Computed values

GeSiH3 in C2/m, wavelength: 355, thickness: 2000, diameter: 50, bias: 3, gap: HSE06, bands: semilocal | a photodiode's simulation (drift-diffusion, with HSE06's gap and AMSET on r2SCAN's bands) | photodiode 3 dB bandwidth 10.55 GHz | quantum efficiency η at λ = 355 nm 100 % | efficiency-bandwidth product 10.55 GHz | photocurrent density at saturation 389.9 A/cm²
BiRu3IrTe3Se4 in R3 | HSE06 | calculated minimum vertical gap between the valence and conduction bands 0.89 eV
Ti4Ta5O in Immm, (103) face | r2SCAN | surface formation energy 2.29 J m-2
HgCdI4 in I-4 | LDA | compression modulus 14 GPa
Ra2Sn in Fm-3m | r2SCAN | formation enthalpy -0.59 eV atom⁻¹
Ni4Be4P in R3m | r2SCAN | compression modulus 180 GPa
ordered RbNaSnSbBr0.5Cl0.5 in P-3m1 | r2SCAN+rVV10 | largest eigenvalue of κ_lat (r2SCAN, phonon BTE, T = 300 K) 1.35 W/(m K)
PtSeS in F-43m, temperature: 300 | r2SCAN | c-axis lattice thermal conductivity at 300 K from the Boltzmann transport equation with r2SCAN 36.57 W/(m K) | lattice thermal conductivity enhancement on isotopic purification at 300 K (r2SCAN) 3.4 %